DFT results

r2SCAN+rVV10 run on (101) surface of α-cristobalite SiO2 with 4.9 Q³ silanols/nm², band of the O-H stretch of hydrogen-bonded OH bonded to Si (the lower in wavenumber of 2 such; one mode per cell) at the reacting site after the step O-Ru(C5H5)(CO)2* + H2O → O-Ru(OH)(CO)2* + CpH (earlier: RuCpEt(CO)2 binds at O-H and loses Et as C2H6), 1.6 nm² cell (remark: not checked against measurements; the product may have lower forms) finished: infrared intensity (per cell, field normal to the surface) = 540 km/mol
DFT (PBEsol) run on bare Ru(0001) surface, band of the N-H stretch of NH bonded to C and Ru (one mode per cell) at the reacting site after the step aniline → NHPh* + H* (aniline dissociates at a bond to H), 1.0 nm² cell (remark: not checked against measurements; the product may have lower forms) finished: infrared intensity (per cell, field normal to the surface) = 0.5 km/mol
rev-vdW-DF2 run on (0001)-oriented β-Si3N4 with 6.0 NH2 and 6.0 NH surface species per nm², band of the wag of NH2 bonded to Hf and Si (mixed with the twist of NH2 bonded to Hf and Si; the higher in wavenumber of 2 such; one mode per cell) at the reacting site before the step N-HfCl(NH2)2* + NH3 → N-Hf(NH2)3* + HCl (earlier: HfCl4 binds at N-H and loses Cl as HCl, then NH3 replaces the grafted group's Cl with NH2, releasing HCl (twice)), 1.5 nm² cell (remark: not checked against measurements) finished: infrared intensity (per cell, field normal to the surface) = 17 km/mol
r2SCAN+rVV10 run on amorphous InGaZnO4 with 6.9 OH per nm², band of the O-H stretch of weakly hydrogen-bonded OH bonded to Ga (one mode per cell) at the reacting site after the step O-HfCl3* + H2O → O-HfCl2(OH)* + HCl (earlier: HfCl4 binds at O-H and loses Cl as HCl), 1.2 nm² cell (remark: not checked against measurements; one small patch, and a learned potential made the glass; other bonds also changed, which the equation doesn't show; the product may have lower forms) finished: infrared intensity (per cell, field normal to the surface) = 22 km/mol
rev-vdW-DF2 run on otherwise H-passivated (110) surface of Si, band of the bend of SiH bonded to three Si (4 modes per cell) beside the reacting site before the step AsH3(g) → AsH2* + H* (at two bonded surface atoms (bare Ge and bare Ge)), 1.3 nm² cell (remark: not checked against measurements) finished: infrared intensity (per cell, field normal to the surface) = 1.6 km/mol
rev-vdW-DF2 run on amorphous HfO2 with a surface OH density of 6.7 nm⁻², band of the Hf-Cl stretch of Cl bonded to Hf (mixed with the antisymmetric Hf-O stretch of OH bonded to two Hf; 2 modes per cell) at the reacting site before the step O-HfCl3* + H2O → O-HfCl2(OH)* + HCl (earlier: HfCl4 binds at O-H and loses Cl as HCl), 1.2 nm² cell (remark: not checked against measurements; one small patch, and a learned potential made the glass; less sure, as it couples to atoms that were held) finished: infrared intensity (per cell, field normal to the surface) = 40 km/mol